ωB97M-V//ωB97X-D3(BJ) predicts that gaseous PtBr(CO)2 (name: bromodicarbonylplatinum) has a Pt 5d share of the orbital emptied by vertical ionization of 39 %, a Br 4p share of the orbital emptied by vertical ionization of 22 %, a C 2s share of the orbital emptied by vertical ionization of 17 %, a C 2p share of the orbital emptied by vertical ionization of 9 %, a Pt 6s share of the orbital emptied by vertical ionization of 4 % and a share of the orbital emptied by vertical ionization that lies outside the free atoms' occupied shells of 6 %.